{"compound": "tetragonal LiRbSe", "space_group": "P4/nmm", "method": "DFT-r2SCAN", "highest Gamma-point phonon wavenumber of the calculated cell [cm-1]": 357.3}